Computed values

With CHGNet 0.3.0 (machine-learned potential), we obtain for YScSi2O7 (space group C2) (+2% biaxial strain in the (001) plane, other dimensions held) a ΔE vs. the undeformed cell of 9.129 meV atom⁻¹ and an avg. in-plane stress (+ = tension) of 5.630 GPa. Calculations on Ni₂FeMn (space group Pmmm, #47) (biaxially strained by -2.4% in the (001) plane) with SevenNet-l3i5 (machine-learned potential) yield a ΔE vs. the undeformed cell of 12.54 meV atom⁻¹ and an avg. in-plane stress (+ = tension) of -7.543 GPa.